Computed values

bare Co(0001) surface, surface Co atom (bonded to 9 Co, and to F of the adsorbate; 0.1 Å above the adsorbate-free surface's top heavy atom; one of 7 alike) beside reacted SF6 (split into F4S (on Co) and 2 × F (on Co)), coverage 1.19 per nm²; r2SCAN on r2SCAN+rVV10 geometries (remark: other products may be lower); Bader charge on Co in the ground state: 0.18 e; q_Bader(Co) with the core hole (hole charge included): 0.05 e; spin magnetic moment localised on the cobalt site in the ground state (GS): 1.93 Bohr magnetons; m_spin at the Co site (core hole present): 0.59 Bohr magnetons
adsorbate-free (111) surface of CoSi₂ with Si/Co/Si as its top three atomic layers, surface Co atom (bonded to 7 Si, and to I of the adsorbate; 0.4 Å below the adsorbate-free surface's top heavy atom) beside intact adsorbed SiH2I2, coverage 0.91 per nm²; r2SCAN on r2SCAN+rVV10 geometries (remark: at best metastable, as a reacted form is lower); Bader charge on Co in the ground state: -0.75 e; q_Bader(Co) with the core hole (hole charge included): -0.51 e